Cr2Te3 (space group R-3) (+1% biaxial strain in the (11-20) plane) was studied in DFT (PBEsol), where its ε$_{zz}$ (z normal to the (11$\bar{2}$0) plane) equals -0.707 %.

alpha-Si3N4 (space group P31c) (+1.5% biaxial strain in the (11-20) plane) was studied in DFT (PBEsol), where its ε$_{zz}$ (z normal to the (11$\bar{2}$0) plane) equals -1.000 %.

wurtzite Si$_{0.5}$Ge$_{0.5}$ (space group P6$_3$mc) (ε$_{biax}$ = +1.2% in the (11$\bar{2}$0) plane) was studied in DFT (PBEsol), where its ε$_{zz}$ (z normal to the (11$\bar{2}$0) plane) equals -0.516 %.

Within DFT (PBE), Cl1 Cs1 O3 (space group R3m) (ε$_{biax}$ = +0.75% in the (11$\bar{2}$0) plane) is found to have an ε$_{zz}$ (z normal to the (11$\bar{2}$0) plane) of -0.528 %.

Co3 Cu1 (space group P$\bar{3}$m1) (ε$_{biax}$ = +0.75% in the (11$\bar{2}$0) plane) was studied in DFT (PBEsol), where its ε$_{zz}$ (z normal to the (11$\bar{2}$0) plane) equals -0.544 %.

Within r2SCAN meta-GGA, Al1 C2 Mo1 Ti2 (space group P6$_3$mc) (ε$_{biax}$ = -2% in the (11$\bar{2}$0) plane) is found to have an ε$_{zz}$ (z normal to the (11$\bar{2}$0) plane) of 1.129 %.

Within DFT (PBEsol), CuPt-ordered Ga2AsSb (space group R3m) (+2.4% biaxial strain in the (11-20) plane) is found to have an ε$_{zz}$ (z normal to the (11$\bar{2}$0) plane) of -1.298 %.

Al1 Ga1 In1 N3 (space group P3m1) (ε$_{biax}$ = +0.75% in the (11$\bar{2}$0) plane) was studied in DFT (PBE), where its ε$_{zz}$ (z normal to the (11$\bar{2}$0) plane) equals -0.386 %.

Within DFT (PBE), SnGeSe2 (space group R-3m) (+3% biaxial strain in the (11-20) plane) is found to have an ε$_{zz}$ (z normal to the (11$\bar{2}$0) plane) of -1.804 %.

Within DFT (PBEsol), BaPt5 (space group P6/mmm) (+0.5% biaxial strain in the (11-20) plane) is found to have an ε$_{zz}$ (z normal to the (11$\bar{2}$0) plane) of -0.515 %.

Within DFT (PBEsol), Ge3Si2C (space group P3m1) (-1% biaxial strain in the (11-20) plane) is found to have an ε$_{zz}$ (z normal to the (11$\bar{2}$0) plane) of 0.658 %.

Within DFT (PBEsol), Hf1 O6 Pb2 Ti1 (space group R3m) (ε$_{biax}$ = +0.5% in the (11$\bar{2}$0) plane) is found to have an ε$_{zz}$ (z normal to the (11$\bar{2}$0) plane) of -0.388 %.

Within DFT (PBE), C2 Ti1 V1 (space group R$\bar{3}$m) (ε$_{biax}$ = -3% in the (11$\bar{2}$0) plane) is found to have an ε$_{zz}$ (z normal to the (11$\bar{2}$0) plane) of 1.737 %.

CoNiO2 (space group R-3m) (+1.2% biaxial strain in the (11-20) plane) was studied in DFT (PBE), where its ε$_{zz}$ (z normal to the (11$\bar{2}$0) plane) equals -1.411 %.

Within r2SCAN meta-GGA, B1 In2 Sb3 (space group P$\bar{3}$m1) (ε$_{biax}$ = -2% in the (11$\bar{2}$0) plane) is found to have an ε$_{zz}$ (z normal to the (11$\bar{2}$0) plane) of 1.370 %.

C2 K2 Pt1 (space group P$\bar{3}$m1) (ε$_{biax}$ = +1.5% in the (11$\bar{2}$0) plane) was studied in DFT (PBEsol), where its ε$_{zz}$ (z normal to the (11$\bar{2}$0) plane) equals -1.073 %.

Within r2SCAN meta-GGA, Al1 Ga5 Sb6 (space group P3m1) (ε$_{biax}$ = +1.5% in the (11$\bar{2}$0) plane) is found to have an ε$_{zz}$ (z normal to the (11$\bar{2}$0) plane) of -0.742 %.

In1 Sn1 (space group P6$_3$/mmc) (ε$_{biax}$ = -1% in the (11$\bar{2}$0) plane) was studied in DFT (PBEsol), where its ε$_{zz}$ (z normal to the (11$\bar{2}$0) plane) equals 1.552 %.

Within DFT (PBEsol), ordered Sn$_{0.125}$Si$_{0.375}$Ge$_{0.5}$ (space group P3m1) (ε$_{biax}$ = +0.5% in the (11$\bar{2}$0) plane) is found to have an ε$_{zz}$ (z normal to the (11$\bar{2}$0) plane) of -0.272 %.

Mo2 N3 W1 (space group P$\bar{6}$m2) (ε$_{biax}$ = +2% in the (11$\bar{2}$0) plane) was studied in r2SCAN meta-GGA, where its ε$_{zz}$ (z normal to the (11$\bar{2}$0) plane) equals -1.425 %.

Within DFT (PBEsol), Mo1 N2 Nb1 (space group P$\bar{3}$m1) (ε$_{biax}$ = +3% in the (11$\bar{2}$0) plane) is found to have an ε$_{zz}$ (z normal to the (11$\bar{2}$0) plane) of -2.183 %.

In2NAs (space group R3m) (-1.5% biaxial strain in the (11-20) plane) was studied in DFT (PBE), where its ε$_{zz}$ (z normal to the (11$\bar{2}$0) plane) equals 1.398 %.

Within r2SCAN meta-GGA, Ti7C3N4 (space group R3m) (-0.75% biaxial strain in the (11-20) plane) is found to have an ε$_{zz}$ (z normal to the (11$\bar{2}$0) plane) of 0.421 %.

Within DFT-LDA, CuIn2GeO6 (space group P-6m2) (-1.5% biaxial strain in the (11-20) plane) is found to have an ε$_{zz}$ (z normal to the (11$\bar{2}$0) plane) of 3.857 %.

Within DFT (PBE), ordered W$_{0.5}$Mo$_{0.5}$Ru$_3$ (space group P$\bar{6}$m2) (ε$_{biax}$ = -4.5% in the (11$\bar{2}$0) plane) is found to have an ε$_{zz}$ (z normal to the (11$\bar{2}$0) plane) of 4.693 %.

Within r2SCAN meta-GGA, ZrN (space group P63/mmc) (-1% biaxial strain in the (11-20) plane) is found to have an ε$_{zz}$ (z normal to the (11$\bar{2}$0) plane) of 0.560 %.

Within PBE+D3(BJ), TiPt3SSe7 (space group P3m1) (-1.2% biaxial strain in the (11-20) plane) is found to have an ε$_{zz}$ (z normal to the (11$\bar{2}$0) plane) of 0.652 %.

Within DFT (PBEsol), ordered Mg$_{0.5}$Zn$_{0.5}$Te (space group P3m1) (ε$_{biax}$ = +1.5% in the (11$\bar{2}$0) plane) is found to have an ε$_{zz}$ (z normal to the (11$\bar{2}$0) plane) of -1.282 %.

Within PBE+D3(BJ), ordered In$_{0.75}$Ga$_{0.25}$Se (space group P3m1) (ε$_{biax}$ = -0.5% in the (11$\bar{2}$0) plane) is found to have an ε$_{zz}$ (z normal to the (11$\bar{2}$0) plane) of 0.261 %.

Within DFT (PBEsol), InGaPAs (space group P3m1) (+1% biaxial strain in the (11-20) plane) is found to have an ε$_{zz}$ (z normal to the (11$\bar{2}$0) plane) of -0.636 %.

Within DFT (PBEsol), La8 Te1 (space group P$\bar{6}$2m) (ε$_{biax}$ = +3% in the (11$\bar{2}$0) plane) is found to have an ε$_{zz}$ (z normal to the (11$\bar{2}$0) plane) of -2.676 %.

Hf1 N3 Ti2 (space group P$\bar{3}$m1) (ε$_{biax}$ = -0.8% in the (11$\bar{2}$0) plane) was studied in DFT (PBEsol), where its ε$_{zz}$ (z normal to the (11$\bar{2}$0) plane) equals 0.513 %.